Simulation summary

DFT (r2SCAN) predicts that NiFe₂Se₄ in C2/m (-1.5% (001) biaxial strain) has a density of states within about 0.2 eV of the Fermi level of 0.555 states/eV per atom, a spin polarisation near the Fermi level of 4.65 %, a largest spin moment on one atom of 2.846 μB, an energy relative to the unstrained cell of 3.061 meV/atom and a mean in-plane stress, positive in tension of -1.652 GPa.
hybrid DFT (HSE06) gives WRhCoCu in F4̄3m a density of states within about 0.2 eV of the Fermi level of 0.455 states/eV per atom and a spin polarisation near the Fermi level of 74.83 %.
BEEF-vdW predicts that Ti₂Ir₆B in Fm3̄m has a density of states within about 0.2 eV of the Fermi level of 0.391 states/eV per atom.
OFR2 gives Mo2WRu4Co in C2/m (at 10 GPa) a density of states within about 0.2 eV of the Fermi level of 0.840 states/eV per atom.
optB88-vdW gives Pd₄AgGa in Cmmm a density of states within about 0.2 eV of the Fermi level of 0.360 states/eV per atom.
hybrid DFT (HSE06) predicts that TiTa4Mn5 in P4/mmm has a density of states within about 0.2 eV of the Fermi level of 0.195 states/eV per atom, a shear modulus (Hill average) of 137.5 GPa, a Young's modulus (Hill average) of 346.6 GPa, an elastic constant C11 of 502.3 GPa, an elastic constant C12 of 114.3 GPa and an elastic constant C13 of 111.0 GPa.
hybrid DFT (HSE06) gives Y₂Pt₃PdAl₂ in P3m1 ([0001] axis strained uniaxially by -1%) a density of states within about 0.2 eV of the Fermi level of 0.450 states/eV per atom.
DFT (LDA) gives Pb₄PBiS in I4mm (1 GPa) (remark: doubtful) a density of states within about 0.2 eV of the Fermi level of 0.172 states/eV per atom.
hybrid DFT (HSE06) gives Hf₂NbMo₃ in R3̄m (+2% (0001) biaxial strain) a density of states within about 0.2 eV of the Fermi level of 0.464 states/eV per atom, an energy relative to the unstrained cell of 14.54 meV/atom and a mean in-plane stress, positive in tension of 6.218 GPa.
MGGAC predicts that LuCo₂Ga₂ in I4/mmm has a density of states within about 0.2 eV of the Fermi level of 0.483 states/eV per atom.
DFT (LDA) predicts that TiNi2Pd in P4/mmm has a density of states within about 0.2 eV of the Fermi level of 0.582 states/eV per atom and a mean Fermi velocity of 1.778 10⁵ m/s.
Measurements on unstrained Mn3B4 (Immm) find an ordered moment of 0.44 μB (powder, for Mn, Mn at 4(g) site, neutron diffraction). r²SCAN-L gives Mn₃B₄ in Immm (-0.8% (100) biaxial strain) a density of states within about 0.2 eV of the Fermi level of 0.478 states/eV per atom, a spin polarisation near the Fermi level of 12.21 % and a largest spin moment on one atom of 2.030 μB.
DFT (r2SCAN) predicts that PbGe₃ in P4̄m2 (+1% (110) biaxial strain) has a density of states within about 0.2 eV of the Fermi level of 0.086 states/eV per atom, an energy relative to the unstrained cell of 1.354 meV/atom and a mean in-plane stress, positive in tension of 0.860 GPa.
DFT (PBEsol) predicts that CeCoSb₂ in P4/nmm ((110) plane strained biaxially by +1.6%, remaining dimensions unchanged) has a density of states within about 0.2 eV of the Fermi level of 1.101 states/eV per atom, a spin polarisation near the Fermi level of -18.62 %, a largest spin moment on one atom of 1.038 μB, an energy relative to the unstrained cell of 6.325 meV/atom and a mean in-plane stress, positive in tension of 2.927 GPa.
r²SCAN+D3(BJ) gives CaNS₃ in R3̄ a density of states within about 0.2 eV of the Fermi level of 0.162 states/eV per atom.
DFT (r2SCAN) predicts that MnP-type MoAs in Pnma (+2% (001) biaxial strain) has a density of states within about 0.2 eV of the Fermi level of 0.564 states/eV per atom, an energy relative to the unstrained cell of 9.123 meV/atom and a mean in-plane stress, positive in tension of 4.263 GPa.
LAK predicts that Sr2NiCuP2 in P-6m2 has a density of states within about 0.2 eV of the Fermi level of 0.333 states/eV per atom.
DFT (PBEsol) gives Nb₅Fe in C2/m a density of states within about 0.2 eV of the Fermi level of 0.734 states/eV per atom, a spin polarisation near the Fermi level of 2.10 % and a largest spin moment on one atom of 0.449 μB.
HSEsol predicts that V3MoC4 in P4/mmm has a density of states within about 0.2 eV of the Fermi level of 0.418 states/eV per atom, a shear modulus (Hill average) of 257.9 GPa, a Young's modulus (Hill average) of 627.5 GPa, an elastic constant C11 of 710.1 GPa, an elastic constant C12 of 243.3 GPa and an elastic constant C13 of 155.6 GPa.
optB88-vdW gives Mn₆CO₂ in P3̄1m (10 GPa) a density of states within about 0.2 eV of the Fermi level of 1.025 states/eV per atom, a spin polarisation near the Fermi level of 17.61 % and a largest spin moment on one atom of 2.034 μB.
optB88-vdW predicts that MoPd₈ in I4/mmm (remark: doubtful: the average over energy may be far from the value at the Fermi level itself, and can even change the other way) has a density of states within about 0.2 eV of the Fermi level of 0.887 states/eV per atom.
HSEsol predicts that Pd₂NiSn₄ in R3̄m has a density of states within about 0.2 eV of the Fermi level of 0.294 states/eV per atom.
hybrid DFT (HSE06) gives CoAg in R3̄m (8 GPa) a density of states within about 0.2 eV of the Fermi level of 0.438 states/eV per atom, a spin polarisation near the Fermi level of -52.59 % and a largest spin moment on one atom of 2.168 μB.
MS-B86bl predicts that Mn₂FeGa in P4/mmm has a density of states within about 0.2 eV of the Fermi level of 0.715 states/eV per atom, a mean Fermi velocity of 2.541 10⁵ m/s, a spin polarisation near the Fermi level of 28.23 % and a largest spin moment on one atom of 2.709 μB.